Relaxed structures from a DFT study of Al on In's site near the interface of amorphous Al2O3 on amorphous In3GaZn2O8

They can include metastable forms and reference structures, such as a clean host or a free molecule. Learned potentials proposed many of the starting structures, and made any amorphous part.

A periodic cell (Al53Ga10In29O158Zn20), relaxed in r2SCAN:
270
Lattice="11 0 0 0 11 0 0 0 26.1985" pbc="T T T"
O 7.552 9.463 0.246
O 0.34 10.064 0.203
In 8.244 3.479 0.434
O 5.55 7.151 0.64
In 2.57 3.716 0.67
Zn 6.949 0.229 0.81
Zn 3.612 0.323 0.77
O 9.243 5.134 1.026
Ga 5.741 5.256 1.065
In 3.463 7.427 1.095
O 1.315 7.723 1.142
In 9.403 9.089 1.089
O 5.994 3.16 1.174
O 3.871 5.188 1.442
In 0.098 6.012 1.403
Zn 0.053 2.357 1.639
O 9.182 2.184 1.74
O 3.287 9.659 1.728
O 3.316 2 1.933
Zn 1.352 9.697 1.95
O 1.057 3.905 2.261
O 5.889 0.081 2.431
O 9.456 7.446 2.384
O 0.889 0.744 2.603
O 8.874 10.483 2.597
Zn 8.494 5.659 2.749
In 5.348 2.083 2.826
O 6.552 5.6 2.763
O 3.931 7.244 3.148
Ga 10.349 0.034 3.544
Ga 2.382 1.485 3.497
Zn 4.148 5.164 3.456
Zn 8.884 2.636 3.578
O 0.594 6.445 3.566
O 0.255 9.377 3.61
In 4.304 9.418 3.552
O 7.161 1.905 3.994
O 9.461 4.418 4.03
Ga 10.22 7.667 4.087
O 4.737 3.494 4.25
O 6.167 8.902 4.234
In 7.298 10.656 4.176
O 3.663 0.365 4.277
In 0.679 4.383 4.294
Zn 2.328 7.072 4.294
In 6.467 6.856 4.555
O 10.055 1.423 4.672
O 2.659 5.229 4.827
O 1.79 2.52 4.901
O 8.575 7.046 4.976
O 2.923 8.717 5.183
Zn 1.157 9.447 5.369
O 8.907 10.057 5.566
In 6.339 2.829 5.688
O 6.908 4.93 5.722
O 10.893 7.981 5.849
O 4.999 6.802 6.05
Zn 4.427 0.401 6.064
O 6.498 0.433 6.112
In 9.01 4.865 6.09
In 3.159 3.809 6.2
O 0.167 4.755 6.291
In 9.22 0.854 6.548
Zn 1.117 1.594 6.534
O 4.542 2.269 6.634
O 8.132 2.827 6.817
In 8.945 8.276 6.833
O 0.997 10.65 6.827
Zn 0.425 6.479 7.058
In 3.878 8.172 7.052
Zn 5.805 5.522 7.23
O 10.529 2.071 7.532
O 4.355 10.187 7.582
O 9.409 6.277 7.657
O 2.133 2.738 7.774
O 1.801 7.702 7.817
O 7.146 8.597 7.796
O 4.209 4.603 8.029
In 6.544 10.608 8.085
Ga 0.914 9.405 8.163
O 10.205 8.921 8.631
O 8.581 0.29 8.657
In 4.064 2.469 8.7
In 8.075 2.419 8.874
O 6.64 5.651 8.938
O 6.112 1.683 8.984
O 4.336 7.827 9.134
In 0.398 2.937 9.157
Zn 8.607 5.54 9.266
In 6.531 7.818 9.659
O 9.352 3.786 9.786
Zn 2.192 7.49 9.793
O 1.828 9.606 9.764
In 3.985 9.968 9.807
O 3.361 0.97 9.959
In 4.714 5.301 10.017
O 6.074 9.922 10.097
Al 9.336 0.196 10.35
O 10.83 1.119 10.259
Ga 10.074 8.089 10.287
O 1.79 3.772 10.402
O 8.493 7.159 10.431
Zn 1.572 0.402 10.606
O 4.615 3.286 10.674
O 0.459 6.966 10.665
Zn 5.988 1.652 10.929
O 8.121 1.429 10.982
O 3.117 6.343 11.058
O 5.92 6.465 11.329
O 9.726 9.684 11.366
Ga 3.002 2.841 11.573
In 1.352 5.358 11.849
In 9.128 2.935 12.006
O 3.681 9.539 11.969
O 2.083 1.364 12.244
Zn 7.78 6.447 12.175
In 4.431 7.484 12.347
O 10.817 3.958 12.433
O 7.912 4.56 12.626
O 5.333 1.248 12.653
O 6.123 8.605 12.837
Zn 5.477 10.363 12.754
O 2.88 4.153 12.852
Ga 9.863 9.073 13.189
O 10.037 1.378 13.305
O 8.662 7.68 13.429
Ga 0.855 1.497 13.573
In 2.425 9.506 13.621
O 0.556 8.468 13.67
O 0.821 5.723 13.963
O 3.275 7.552 14.009
Ga 5.92 1.974 14.23
Al 10.935 4.248 14.156
O 5.655 3.836 14.278
Al 7.461 4.226 14.298
O 7.731 2.421 14.398
Zn 3.841 4.471 14.388
O 1.349 0.022 14.56
In 7.135 8.63 14.607
O 0.937 2.923 14.731
O 6.366 10.621 14.68
O 9.378 9.962 14.783
Al 0.723 7.16 14.885
O 9.432 4.496 15.061
In 9.152 1.094 15.224
O 7.256 5.721 15.353
O 3.056 9.43 15.707
O 10.174 7.292 15.81
Al 3.599 7.676 15.842
O 4.026 5.815 15.887
Al 8.955 5.993 15.944
O 5.6 7.733 15.944
O 5.245 1.619 15.974
O 1.87 6.923 16.189
Al 6.147 0.12 16.339
O 2.995 3.574 16.28
Al 9.756 8.996 16.268
Al 1.823 10.574 16.26
Al 5.743 5.913 16.392
Al 1.219 2.682 16.494
O 8.065 8.531 16.619
O 10.386 2.096 16.688
Al 2.342 5.243 16.682
O 7.841 0.435 16.815
O 2.055 1.19 16.881
O 0.27 9.767 16.912
Al 4.526 2.927 16.967
O 0.627 4.356 17.022
O 5.712 4.244 17.231
Al 9.769 3.632 17.368
O 5.479 9.885 17.402
O 8.878 5.218 17.536
Al 6.523 8.319 17.489
O 8.024 2.938 17.804
O 3.814 7.791 17.854
O 6.609 6.463 17.962
Al 7.25 4.512 18.108
O 2.569 10.304 18.211
Al 4.06 9.442 18.34
Al 7.907 1.29 18.355
O 2.519 5.35 18.437
O 4.184 2.099 18.467
Al 2.527 1.185 18.714
Al 0.806 9.671 18.661
O 1.413 2.624 18.809
Al 2.675 7.007 18.949
Al 1.083 4.42 19.083
O 6.448 0.669 19.156
O 10.181 3.544 19.17
O 1.299 8.054 19.158
O 6.801 8.601 19.246
O 10.125 9.148 19.269
O 9.307 0.948 19.384
O 0.019 5.808 19.446
Al 10.869 1.906 19.542
O 0.763 0.254 19.56
Al 7.188 6.869 19.695
O 7.477 4.798 19.865
Al 9.411 5.09 19.95
Al 10.637 7.494 19.911
Al 5.055 1.614 19.971
O 8.898 6.864 20.043
O 4.5 9.416 20.134
Al 6.351 10.057 20.282
Al 9.455 10.408 20.265
O 3.324 0.942 20.404
O 3.396 6.83 20.546
O 1.809 4.359 20.904
O 5.901 6.448 20.869
O 5.896 2.893 20.973
O 7.943 10.265 21.067
O 0.417 1.947 21.281
Al 6.114 4.693 21.322
Al 4.791 7.823 21.288
O 5.542 0.426 21.378
Al 0.93 0.231 21.473
O 2.06 9.865 21.549
Al 3.77 10.545 21.477
O 9.815 4.671 21.625
Al 2.916 5.543 21.646
O 0.125 7.474 21.626
O 10.386 10.441 21.743
O 6.128 8.842 21.963
Al 1.353 3.136 22.095
O 4.335 4.621 22.21
Al 6.485 1.727 22.308
Al 1.676 8.192 22.392
Al 0.081 5.788 22.523
O 3.596 8.285 22.593
O 8.15 2.318 22.69
Al 7.522 9.61 22.65
O 7.157 4.885 22.834
O 1.853 6.336 22.811
O 2.746 2.452 23.01
Al 8.802 4.13 22.983
O 0.606 4.072 23.343
O 3.962 10.94 23.294
O 1.004 0.456 23.434
Al 10.405 10.004 23.431
Al 4.122 3.443 23.526
O 8.934 8.909 23.466
O 6.995 0.105 23.564
O 5.567 2.427 23.692
O 9.771 5.901 23.759
Al 2.638 0.895 23.886
O 0.715 8.835 23.861
O 4.957 6.419 24.119
Al 4.105 7.898 24.217
Al 8.531 1.526 24.258
Al 6.511 5.753 24.259
Al 9.194 7.388 24.419
Al 5.387 10.794 24.351
O 9.808 0.326 24.563
O 9.318 3.365 24.608
O 5.348 9.09 24.825
O 7.508 7.109 24.858
Al 0.051 3.837 24.98
O 3.984 3.386 25.313
O 2.777 8.04 25.345
Al 0.515 0.599 25.352
O 2.336 0.627 25.561
Al 5.667 2.585 25.601
O 6.563 4.586 25.593
Al 0.985 8.409 25.619
O 7.445 1.775 25.655
O 5.171 0.761 25.827
O 10.228 7.767 25.788
Al 6.509 8.207 25.844
O 0.423 2.314 25.87
O 1.012 4.937 25.975

A periodic cell (Al53Ga10In29O158Zn20), relaxed in r2SCAN:
270
Lattice="11 0 0 0 11 0 0 0 26.1985" pbc="T T T"
O 0.336 10.068 0.21
O 7.545 9.47 0.25
In 8.245 3.5 0.418
O 5.549 7.164 0.639
In 2.562 3.735 0.651
Zn 6.93 0.232 0.805
Zn 3.6 0.33 0.768
O 9.235 5.157 1.031
Ga 5.742 5.271 1.057
In 3.468 7.446 1.102
In 9.398 9.095 1.087
O 5.987 3.179 1.161
O 1.317 7.728 1.154
O 3.864 5.207 1.427
In 0.098 6.019 1.413
Zn 0.053 2.396 1.637
O 9.183 2.212 1.729
O 3.282 9.668 1.742
O 3.311 2.016 1.921
Zn 1.344 9.707 1.957
O 1.047 3.961 2.261
O 5.875 0.093 2.441
O 9.473 7.466 2.402
O 0.878 0.771 2.589
O 8.875 10.482 2.605
In 5.352 2.106 2.811
O 6.549 5.618 2.761
Zn 8.489 5.69 2.752
O 3.947 7.25 3.166
Zn 4.132 5.162 3.429
Ga 10.345 0.064 3.54
Ga 2.374 1.506 3.483
Zn 8.884 2.677 3.563
O 0.595 6.488 3.615
O 0.271 9.412 3.643
In 4.305 9.436 3.569
O 7.164 1.935 3.976
O 9.46 4.456 4.041
Ga 10.221 7.71 4.114
O 4.738 3.514 4.223
In 7.288 10.678 4.173
O 3.604 0.356 4.294
In 0.669 4.414 4.312
Zn 2.335 7.098 4.304
O 6.163 8.907 4.251
In 6.435 6.85 4.57
O 10.023 1.446 4.655
O 2.673 5.262 4.836
O 1.788 2.559 4.873
O 8.557 7.095 4.983
O 2.969 8.693 5.237
Zn 1.2 9.459 5.386
O 8.861 10.119 5.605
In 6.334 2.842 5.675
O 6.909 4.948 5.701
O 10.853 8.073 5.907
Zn 4.388 0.441 6.074
O 6.447 0.464 6.074
In 9 4.898 6.11
In 3.157 3.854 6.206
O 0.141 4.82 6.307
O 5.178 6.861 6.257
Zn 1.171 1.575 6.489
In 9.13 0.975 6.552
O 4.523 2.321 6.608
O 8.113 2.881 6.846
In 8.85 8.336 6.795
O 1.191 10.645 6.861
Zn 0.405 6.54 7.064
In 3.934 8.208 7.121
Zn 5.908 5.434 7.331
O 10.6 2.043 7.427
O 4.351 10.242 7.622
O 2.135 2.781 7.741
O 9.386 6.405 7.663
O 1.795 7.724 7.862
O 7.189 8.692 7.989
O 4.2 4.665 8.058
In 6.511 10.728 8.103
Ga 1.003 9.443 8.202
O 8.511 0.397 8.601
In 4.015 2.486 8.697
O 5.97 1.656 8.924
O 6.851 4.817 8.949
O 10.235 9.257 8.861
In 7.819 2.727 8.963
In 0.368 2.913 9.101
O 4.389 7.937 9.22
Zn 8.686 5.554 9.274
O 9.512 3.829 9.73
Zn 2.284 7.466 9.818
O 1.867 9.577 9.833
Al 9.646 10.797 9.841
In 6.564 8.104 9.907
In 3.973 10.065 9.853
O 3.268 1.037 10.012
In 4.822 5.203 10.032
O 10.839 1.024 10.128
O 6.052 10.122 10.217
O 1.776 3.669 10.407
O 8.511 7.177 10.403
Ga 10.146 8.04 10.368
O 0.511 6.89 10.612
Zn 1.527 0.365 10.679
O 4.598 3.247 10.7
O 7.856 1.823 10.908
Zn 5.938 1.703 10.971
O 3.178 6.261 11.055
O 6 6.476 11.184
O 9.785 9.637 11.368
Ga 2.984 2.727 11.565
In 1.38 5.259 11.831
In 9.15 2.933 11.955
O 3.706 9.518 11.987
Zn 7.856 6.428 12.169
O 2.044 1.284 12.302
In 4.446 7.454 12.303
O 10.818 3.926 12.472
O 5.223 1.228 12.699
O 7.98 4.606 12.691
O 6.181 8.554 12.721
Zn 5.504 10.345 12.736
O 2.868 4.055 12.851
Ga 9.891 9.108 13.203
O 10.007 1.377 13.319
O 8.696 7.694 13.411
Ga 0.821 1.465 13.622
In 2.442 9.5 13.627
O 0.577 8.445 13.652
O 0.836 5.694 13.957
O 3.328 7.538 13.991
Ga 5.87 2.015 14.205
Al 10.942 4.224 14.193
O 5.636 3.875 14.253
Al 7.443 4.22 14.311
O 7.686 2.423 14.435
Zn 3.798 4.454 14.386
In 7.133 8.566 14.571
O 1.315 10.974 14.582
O 6.348 10.521 14.656
O 0.938 2.895 14.765
O 9.391 9.963 14.796
Al 0.724 7.136 14.869
In 9.133 1.1 15.23
O 9.482 4.451 15.19
O 7.278 5.705 15.375
O 3.063 9.409 15.704
O 10.184 7.276 15.805
Al 3.608 7.655 15.83
O 5.235 1.595 15.947
O 4.026 5.796 15.885
O 5.608 7.708 15.925
Al 8.962 5.991 15.993
O 1.879 6.91 16.168
Al 6.134 0.087 16.293
O 2.999 3.558 16.286
Al 9.761 8.98 16.266
Al 1.822 10.544 16.267
Al 5.741 5.891 16.393
Al 1.227 2.659 16.532
O 8.074 8.486 16.606
O 10.391 2.067 16.714
Al 2.346 5.232 16.681
O 7.818 0.416 16.795
O 2.074 1.161 16.875
O 0.273 9.739 16.921
Al 4.526 2.899 16.961
O 0.639 4.353 17.026
O 5.712 4.22 17.224
Al 9.766 3.639 17.314
O 5.482 9.868 17.388
Al 6.527 8.305 17.477
O 8.876 5.227 17.59
O 8.023 2.928 17.778
O 3.82 7.774 17.847
O 6.591 6.451 17.963
Al 7.243 4.491 18.113
O 2.573 10.279 18.213
Al 7.899 1.278 18.334
Al 4.068 9.424 18.334
O 2.522 5.343 18.435
O 4.188 2.075 18.462
Al 2.529 1.162 18.709
Al 0.806 9.654 18.663
O 1.416 2.612 18.773
Al 2.679 6.998 18.947
O 10.184 3.538 19.143
Al 1.075 4.412 19.063
O 6.45 0.659 19.158
O 1.3 8.04 19.163
O 6.803 8.595 19.237
O 10.124 9.139 19.274
O 9.3 0.934 19.365
O 0.021 5.803 19.447
O 0.765 0.248 19.541
Al 10.861 1.898 19.504
Al 7.182 6.862 19.69
O 7.462 4.78 19.868
Al 9.407 5.079 19.919
Al 10.631 7.485 19.911
Al 5.053 1.6 19.969
O 8.892 6.854 20.036
O 4.503 9.406 20.131
Al 6.351 10.05 20.276
Al 9.447 10.403 20.259
O 3.319 0.932 20.403
O 3.398 6.825 20.545
O 1.812 4.347 20.889
O 5.901 6.444 20.87
O 5.886 2.883 20.973
O 7.939 10.259 21.067
O 0.416 1.944 21.252
Al 6.112 4.686 21.315
Al 4.791 7.816 21.291
Al 0.927 0.231 21.448
O 5.537 0.415 21.379
O 2.052 9.862 21.544
Al 3.766 10.533 21.474
O 9.805 4.67 21.609
Al 2.911 5.533 21.635
O 0.113 7.475 21.627
O 10.383 10.446 21.734
O 6.129 8.834 21.968
Al 1.344 3.13 22.078
O 4.332 4.618 22.209
Al 6.48 1.721 22.303
Al 1.668 8.188 22.387
Al 0.071 5.786 22.507
O 3.59 8.289 22.59
O 8.145 2.315 22.688
Al 7.522 9.607 22.651
O 7.152 4.881 22.83
O 1.846 6.33 22.797
O 2.735 2.446 23.003
Al 8.797 4.125 22.969
O 0.598 4.067 23.327
O 3.953 10.938 23.292
O 0.988 0.454 23.429
Al 10.415 10.02 23.425
Al 4.115 3.434 23.515
O 8.941 8.919 23.467
O 6.994 0.106 23.565
O 5.559 2.417 23.69
O 9.772 5.903 23.754
Al 2.623 0.888 23.877
O 0.713 8.835 23.862
O 4.959 6.434 24.114
Al 6.512 5.764 24.246
Al 4.1 7.907 24.216
Al 8.521 1.524 24.257
Al 5.38 10.803 24.347
Al 9.201 7.395 24.412
O 9.804 0.333 24.57
O 9.314 3.37 24.602
O 7.511 7.12 24.849
O 5.343 9.1 24.825
Al 0.047 3.848 24.965
O 3.98 3.393 25.303
Al 0.507 0.608 25.359
O 2.776 8.046 25.351
O 2.328 0.625 25.555
Al 5.662 2.591 25.595
O 6.565 4.603 25.586
Al 0.983 8.412 25.622
O 7.438 1.785 25.654
O 5.166 0.764 25.83
O 10.228 7.77 25.793
Al 6.508 8.214 25.835
O 0.43 2.329 25.868
O 1.003 4.951 25.964

A periodic cell (Al53Ga10In29O158Zn20), relaxed in r2SCAN:
270
Lattice="11 0 0 0 11 0 0 0 26.1985" pbc="T T T"
O 7.561 9.479 0.237
O 0.341 10.076 0.209
In 8.248 3.529 0.393
In 2.578 3.771 0.63
O 5.556 7.183 0.616
Zn 6.943 0.234 0.794
Zn 3.594 0.348 0.765
O 9.245 5.186 1.015
Ga 5.751 5.295 1.039
O 6 3.204 1.124
In 3.487 7.479 1.116
In 9.412 9.113 1.082
O 1.334 7.747 1.154
O 3.873 5.242 1.409
In 0.108 6.047 1.409
Zn 0.066 2.45 1.611
O 9.198 2.255 1.71
O 3.283 9.692 1.752
O 3.299 2.049 1.891
Zn 1.348 9.725 1.959
O 1.057 4.011 2.255
O 5.867 0.109 2.42
O 9.489 7.498 2.412
O 0.88 0.828 2.559
O 8.87 10.52 2.584
In 5.365 2.112 2.747
O 6.547 5.664 2.745
Zn 8.475 5.753 2.714
O 3.96 7.283 3.184
Zn 4.149 5.191 3.417
Ga 10.349 0.128 3.486
Ga 2.36 1.589 3.471
Zn 8.888 2.742 3.536
O 0.619 6.549 3.631
O 0.262 9.47 3.641
In 4.288 9.488 3.595
O 7.184 1.973 3.941
O 9.462 4.523 4.019
O 4.748 3.514 4.11
Ga 10.227 7.755 4.135
O 6.168 8.954 4.201
In 7.276 10.728 4.161
O 3.529 0.397 4.296
In 0.677 4.475 4.296
Zn 2.367 7.142 4.356
O 10.038 1.501 4.617
In 6.423 6.933 4.573
O 2.711 5.297 4.833
O 1.766 2.613 4.888
O 8.566 7.165 5.01
O 2.995 8.754 5.271
Zn 1.224 9.52 5.363
In 6.271 2.958 5.566
O 6.827 5.065 5.665
O 8.785 10.189 5.654
O 10.881 8.131 5.917
O 6.282 0.529 5.973
In 8.971 5.004 6.046
Zn 4.274 0.616 6.071
In 2.986 3.989 6.34
O 0.193 4.877 6.3
O 5.169 7.037 6.309
In 9.119 1.087 6.483
Zn 1.184 1.589 6.492
O 4.48 2.512 6.596
O 8.096 3.013 6.709
In 8.866 8.413 6.888
O 1.203 10.668 6.868
Zn 0.392 6.607 7.069
In 3.964 8.379 7.214
Zn 5.83 5.543 7.297
O 10.613 2.027 7.448
O 9.344 6.391 7.624
O 4.261 10.437 7.707
O 2.1 2.761 7.81
O 1.888 7.788 7.906
O 7.092 8.767 7.984
In 6.438 10.793 7.968
O 4.116 4.823 8.088
Ga 0.873 9.456 8.176
O 8.315 0.71 8.406
In 3.993 2.586 8.704
O 10.188 8.926 8.678
In 7.66 2.899 8.807
O 5.897 1.699 8.912
O 6.811 4.904 8.891
In 0.218 2.816 9.184
Zn 8.689 5.628 9.27
O 4.513 8.34 9.443
O 9.384 3.847 9.717
Zn 2.197 7.388 9.806
O 1.599 9.711 9.868
In 3.635 10.201 9.947
In 4.878 5.269 10.042
In 6.75 8.314 10.051
Al 8.525 0.446 10.155
O 3.473 1.186 10.204
O 10.182 1.139 10.393
O 1.648 3.59 10.41
Ga 10.223 8.079 10.362
O 7.176 10.306 10.403
O 8.588 7.192 10.463
O 0.52 6.802 10.63
O 4.531 3.377 10.695
O 7.71 1.9 10.886
Zn 5.753 1.852 10.982
O 3.203 6.287 11.037
Zn 0.534 10.937 11.042
O 6.069 6.549 11.148
Ga 2.824 2.52 11.472
O 10.203 9.488 11.604
In 9.195 2.913 11.89
In 1.42 5.194 11.853
O 3.736 9.578 12.017
O 1.688 1.106 12.116
Zn 7.917 6.341 12.154
In 4.501 7.529 12.224
O 10.76 4.021 12.509
O 6.259 8.634 12.636
O 5.199 1.236 12.733
O 7.941 4.515 12.671
O 2.79 3.817 12.82
Zn 5.568 10.393 12.805
Ga 9.985 8.897 13.332
O 9.944 1.386 13.361
O 8.701 7.551 13.495
Ga 0.773 1.377 13.653
In 2.469 9.425 13.661
O 0.67 8.305 13.806
O 3.455 7.52 13.967
O 0.999 5.568 14.095
Ga 5.84 2.008 14.246
O 5.598 3.857 14.244
Al 10.971 4.168 14.238
Al 7.409 4.17 14.3
Zn 3.732 4.352 14.333
O 7.646 2.394 14.511
In 7.149 8.522 14.561
O 1.342 10.911 14.592
O 6.369 10.47 14.684
O 0.938 2.804 14.774
O 9.417 9.876 14.831
Al 0.768 7.017 14.995
O 9.521 4.408 15.242
In 9.11 1.049 15.258
O 7.283 5.629 15.382
O 3.102 9.359 15.721
Al 3.664 7.606 15.824
O 4.038 5.73 15.85
O 10.214 7.202 15.875
O 5.634 7.65 15.91
O 5.225 1.537 15.97
Al 8.954 5.949 16.013
Al 6.142 0.042 16.318
O 3.009 3.495 16.277
O 1.95 6.886 16.252
Al 9.779 8.916 16.316
Al 1.847 10.483 16.285
Al 5.744 5.821 16.382
Al 1.235 2.602 16.552
O 8.087 8.404 16.615
O 10.396 2.018 16.734
Al 2.39 5.174 16.682
O 7.826 0.357 16.819
O 2.084 1.103 16.886
O 0.3 9.685 16.937
Al 4.523 2.848 16.98
O 0.666 4.312 17.023
O 5.71 4.164 17.233
Al 9.77 3.606 17.295
O 5.499 9.811 17.391
Al 6.533 8.241 17.48
O 8.875 5.186 17.613
O 8.024 2.884 17.779
O 3.881 7.719 17.862
O 6.589 6.394 17.961
Al 7.243 4.444 18.121
O 2.596 10.224 18.223
Al 7.905 1.241 18.348
Al 4.091 9.373 18.345
O 2.559 5.285 18.44
O 4.185 2.026 18.478
Al 2.53 1.109 18.722
Al 0.834 9.609 18.675
O 1.427 2.573 18.76
Al 2.705 6.949 18.934
O 10.193 3.503 19.132
Al 1.092 4.375 19.053
O 6.451 0.618 19.159
O 1.324 7.992 19.161
O 6.816 8.549 19.237
O 10.145 9.101 19.272
O 9.311 0.894 19.367
O 0.038 5.765 19.434
O 0.787 0.219 19.527
Al 10.867 1.865 19.488
Al 7.194 6.817 19.688
O 7.467 4.74 19.873
Al 9.42 5.043 19.899
Al 10.648 7.443 19.903
Al 5.053 1.555 19.982
O 8.906 6.816 20.019
O 4.519 9.369 20.138
Al 6.362 10.005 20.28
Al 9.457 10.363 20.258
O 3.318 0.887 20.421
O 3.413 6.796 20.544
O 1.823 4.319 20.881
O 5.913 6.41 20.868
O 5.891 2.846 20.972
O 7.95 10.227 21.066
O 0.425 1.92 21.236
Al 6.118 4.653 21.31
Al 4.808 7.78 21.297
Al 0.942 0.21 21.434
O 5.547 0.376 21.384
O 2.048 9.828 21.532
Al 3.77 10.479 21.487
O 9.812 4.653 21.601
Al 2.92 5.506 21.628
O 0.12 7.448 21.619
O 10.398 10.428 21.725
O 6.15 8.799 21.97
Al 1.348 3.107 22.069
O 4.342 4.592 22.199
Al 6.492 1.687 22.299
Al 1.673 8.165 22.38
Al 0.081 5.768 22.5
O 3.602 8.295 22.579
O 8.154 2.297 22.678
Al 7.535 9.588 22.656
O 7.161 4.863 22.82
O 1.861 6.314 22.788
Al 8.799 4.1 22.949
O 2.739 2.428 22.997
O 0.609 4.054 23.314
O 3.954 10.922 23.295
O 0.991 0.433 23.418
Al 10.438 10.021 23.422
Al 4.122 3.411 23.501
O 8.964 8.919 23.47
O 7.005 0.096 23.561
O 5.566 2.392 23.681
O 9.798 5.897 23.758
Al 2.623 0.872 23.869
O 0.724 8.819 23.858
O 4.978 6.448 24.073
Al 6.528 5.776 24.22
Al 4.114 7.916 24.209
Al 8.532 1.52 24.255
Al 5.387 10.81 24.344
Al 9.228 7.393 24.411
O 9.816 0.334 24.568
O 9.319 3.368 24.588
O 7.528 7.13 24.829
O 5.358 9.107 24.814
Al 0.05 3.864 24.951
O 3.996 3.401 25.286
Al 0.509 0.618 25.362
O 2.795 8.056 25.351
O 2.327 0.625 25.548
O 7.447 1.789 25.647
Al 5.671 2.589 25.579
O 6.583 4.631 25.568
Al 1 8.417 25.62
O 5.169 0.769 25.829
O 0.438 2.345 25.85
O 10.244 7.771 25.8
Al 6.527 8.224 25.818
O 1.007 4.966 25.952
